Calculated properties

(Ba, Ta):Hf0.5Zr0.5O2, antipolar orthorhombic Pbca, Ba/(all cations) = 6.25%, Ta/(all cations) = 12.5%, stress-free, one quasi-random Hf13Zr13Ta4Ba2O64 cell | r2SCAN (remark: not checked against measurements) | energy relative to the polar Pca21 phase -14.8 meV per formula unit
tetragonal (P42/nmc) Hf0.5Zr0.5O2 with N on 1.56% of the anion sites and F on 1.56% of the anion sites, stress-free, one quasi-random Hf16Zr16O62NF cell | PBEsol (remark: the same calculation in r2SCAN+rVV10 missed its lab check) | energy relative to the polar Pca21 phase 52.8 meV per formula unit
Ba-doped, O-deficient tetragonal Hf0.25Zr0.75O2 (P42/nmc) with Ba on 3.12% of cation sites and compensating vacancies on 1.56% of O sites, stress-free, one quasi-random Zr24Hf7BaO63 cell | HSE06 on r2SCAN+rVV10 geometries (remark: the same calculation in r2SCAN+rVV10 missed its lab check) | energy relative to the polar Pca21 phase 29.8 meV per formula unit
Al/V co-substituted HfO2 (monoclinic, P21/c) with cation fractions of 9.38% and 9.38%, respectively, stress-free, one quasi-random Hf26Al3V3O64 cell | HSE06 on r2SCAN+rVV10 geometries (remark: not checked against measurements) | energy relative to the polar Pca21 phase -73.5 meV per formula unit
12.5 cat.% Al + 6.25 cat.% Si co-doped tetragonal HfO2 (P42/nmc) with compensating O vacancies on 3.12% of O sites, stress-free, one quasi-random Hf26Al4Si2O62 cell | HSE06 on r2SCAN+rVV10 geometries (remark: the same calculation in r2SCAN+rVV10 missed its lab check; the tetragonal cell is distorted, and is tetragonal only on average) | energy relative to the polar Pca21 phase -88.0 meV per formula unit
Gd/F co-doped ZrO2 (antipolar o-phase, Pbca, 12.5% Gd on cation sites, 6.25% F on anion sites), stress-free, one quasi-random Zr28Gd4O60F4 cell | r2SCAN+rVV10 (remark: not checked against measurements) | energy relative to the polar Pca21 phase -10.3 meV per formula unit
Sr-Ta co-doped Pbcn Hf0.5Zr0.5O2 (6.25 cat.% Sr, 12.5 cat.% Ta), stress-free, one quasi-random Hf13Zr13Ta4Sr2O64 cell | r2SCAN+rVV10 (remark: not checked against measurements) | energy relative to the polar Pca21 phase 42.1 meV per formula unit
Ho-doped, O-deficient tetragonal ZrO2 (P42/nmc) with Ho on 6.25% of cation sites and compensating vacancies on 1.56% of O sites, stress-free, one quasi-random Zr30Ho2O63 cell | LDA (remark: the same calculation in r2SCAN+rVV10 missed its lab check) | energy relative to the polar Pca21 phase -22.4 meV per formula unit
Ho:Hf0.5Zr0.5O2 in the antipolar Pbca phase, 18.8 cation% Ho, with compensating V_O on 4.69% of O sites, stress-free, one quasi-random Hf13Zr13Ho6O61 cell | r2SCAN+rVV10 (remark: not checked against measurements; the polar phase is strongly distorted; a more distorted form of the stress-free polar phase is lower; the antipolar phase is strongly distorted; a more distorted form of the stress-free antipolar phase is lower) | energy relative to the polar Pca21 phase -19.6 meV per formula unit
tetragonal (P42/nmc) ZrO2 with Ca on 3.12% of the cation sites and W on 3.12% of the cation sites, stress-free, one quasi-random Zr30CaWO64 cell | PBEsol (remark: the same calculation in r2SCAN+rVV10 missed its lab check) | energy relative to the polar Pca21 phase 13.6 meV per formula unit
P42/nmc tetragonal Hf0.5Zr0.5O2 containing 9.38% gallium and 9.38% vanadium on the metal sites, stress-free, one quasi-random Hf13Zr13Ga3V3O64 cell | LDA (remark: the same calculation in r2SCAN+rVV10 missed its lab check; the tetragonal cell is distorted, and is tetragonal only on average) | energy relative to the polar Pca21 phase -35.6 meV per formula unit
(Ba, Mo):HfO2, antipolar orthorhombic Pbca, Ba/(all cations) = 6.25%, Mo/(all cations) = 6.25%, stress-free, one quasi-random Hf28Ba2Mo2O64 cell | r2SCAN+rVV10 (remark: not checked against measurements) | energy relative to the polar Pca21 phase -10.4 meV per formula unit
Al-Mo co-doped Pbcn HfO2 (12.5 cat.% Al, 6.25 cat.% Mo), stress-free, one quasi-random Hf26Al4Mo2O64 cell | r2SCAN (remark: not checked against measurements) | energy relative to the polar Pca21 phase -48.5 meV per formula unit
Si/Ti co-substituted HfO2 (monoclinic, P21/c) with cation fractions of 3.12% and 3.12%, respectively, stress-free, one quasi-random Hf30SiTiO64 cell | HSE06 on r2SCAN+rVV10 geometries (remark: not checked against measurements) | energy relative to the polar Pca21 phase -69.0 meV per formula unit
antipolar orthorhombic (Pbca) HfO2 with Eu on 12.5% of the cation sites and compensating vacancies on 3.12% of the O sites, stress-free, one quasi-random Hf28Eu4O62 cell | HSE06 on r2SCAN+rVV10 geometries (remark: not checked against measurements) | energy relative to the polar Pca21 phase -0.1 meV per formula unit
P42/nmc tetragonal ZrO2 containing 6.25% barium and 12.5% niobium on the metal sites, stress-free, one quasi-random Zr26Nb4Ba2O64 cell | r2SCAN (remark: the same calculation in r2SCAN+rVV10 missed its lab check; the tetragonal cell is distorted, and is tetragonal only on average) | energy relative to the polar Pca21 phase -11.6 meV per formula unit
monoclinic (P21/c) ZrO2 with Sr on 3.12% of the cation sites and W on 3.12% of the cation sites, stress-free, one quasi-random Zr30SrWO64 cell | r2SCAN+rVV10 (remark: not checked against measurements) | energy relative to the polar Pca21 phase -25.7 meV per formula unit
La/H co-doped HfO2 (antipolar o-phase, Pbca, 6.25% La on cation sites, 3.12% H on anion sites), stress-free, one quasi-random Hf30La2O62H2 cell | PBEsol (remark: not checked against measurements) | energy relative to the polar Pca21 phase -9.8 meV per formula unit
gadolinium and silicon co-doped monoclinic HfO2 (P21/c) on 12.5% and 6.25% of cation sites respectively, with 3.12% of O sites vacant for charge compensation, stress-free, one quasi-random Hf26Gd4Si2O62 cell | HSE06 on r2SCAN+rVV10 geometries (remark: not checked against measurements; the polar phase is strongly distorted) | energy relative to the polar Pca21 phase -24.7 meV per formula unit
Y/W co-substituted Hf0.5Zr0.5O2 (monoclinic, P21/c) with cation fractions of 6.25% and 3.12%, respectively, stress-free, one quasi-random Zr15Hf14Y2WO64 cell | PBEsol (remark: not checked against measurements) | energy relative to the polar Pca21 phase -48.1 meV per formula unit
Zn/Mo co-substituted ZrO2 (monoclinic, P21/c) with cation fractions of 6.25% and 6.25%, respectively, stress-free, one quasi-random Zr28Zn2Mo2O64 cell | r2SCAN+rVV10 (remark: not checked against measurements) | energy relative to the polar Pca21 phase -26.8 meV per formula unit
monoclinic Hf0.5Zr0.5O2 of space group P21/c doped with Y at a 3.12% cation-site fraction and H at a 1.56% anion-site fraction, stress-free, one quasi-random Zr16Hf15YO63H cell | LDA (remark: not checked against measurements) | energy relative to the polar Pca21 phase -40.4 meV per formula unit
P42/nmc tetragonal Hf0.5Zr0.5O2 containing 3.12% germanium and 3.12% cerium on the metal sites, stress-free, one quasi-random Hf15Zr15GeCeO64 cell | LDA (remark: the same calculation in r2SCAN+rVV10 missed its lab check) | energy relative to the polar Pca21 phase 0.4 meV per formula unit
Mg/Mo co-substituted ZrO2 (monoclinic, P21/c) with cation fractions of 3.12% and 3.12%, respectively, stress-free, one quasi-random Zr30MgMoO64 cell | r2SCAN (remark: not checked against measurements) | energy relative to the polar Pca21 phase -47.7 meV per formula unit